Calculated properties

When the reaction Mo(CO)6 → MoC6O6(NH2)* (in which the surface's Si-N bond parts, with what it took from the surface in brackets) at a full inhibitor layer of hexafluoroacetylacetone (enol) (bound by Hhfac + NH2* → C5HO2F6* + NH3; 1.7 per nm²), less one molecule per cell, on amorphous Si3N4 with 4.3 NH2 and 4.3 NH per 100 Å² of surface (lateral cell area: 1.16 nm²) is calculated with r2SCAN+rVV10 (remark: one patch of a glass that a learned potential made; the slab has a lower form), the Bader charge of the reacting Si atom at the transition state is 3.13 e, the Bader charge of the reacting N atom at the transition state is -1.30 e, the Bader charge of the reacting C atom at the transition state is 0.93 e and the Bader charge of the reacting O atom at the transition state is -1.27 e.
When the etch step (*O)2Si(OH)2 + H2O(g) → (*O)Si(OH)3 + *OH (H2O breaking the Si-O back bond, with a neighbouring group of the surface as the proton's relay; once the site has reacted with 1 H2O) on single-silanol-terminated (101) surface of α-cristobalite SiO2 with a hydroxyl density of 4.9 nm⁻² (periodic slab with a lateral area of 1.63 nm²) is calculated with r2SCAN+rVV10 (remark: charges from the smooth valence density), the Bader charge of the reacting Si atom at the transition state is 3.25 e.